First-principles data

| crystal | system | method | remark | energy of the transition state with respect to the separated reactants [eV] | transition-state energy relative to the adsorbed state [eV] | ΔE$_{TS}$ = E$_{TS}$(with inhibitor) − E$_{TS}$(without inhibitor), best site on each surface [eV] |
|---|---|---|---|---|---|---|
| amorphous SiO$_{2}$ with 4.1 OH per 100 Å² of surface | reaction Ru(acac)2(CO)2 → Ru(acac)2(CO)* + CO (Ru(acac)2(CO)2 = bis(acetylacetonato)dicarbonylruthenium) at a full inhibitor layer of bis(dimethylamino)dimethylsilane (bound by SiMe2(NMe2)2 + H* → SiC4H12N* + C2H7N; 2.1 per nm²), less one molecule per cell,, slab cell with a surface area of 1.45 nm² | HSE06-D3(BJ)//r2SCAN+rVV10 | not checked against measurements; an unconfirmed saddle; one patch of a glass that a learned potential made; the reference layer relaxed to a lower form; the slab has a lower form | 1.12 | 2.31 | 0.59 |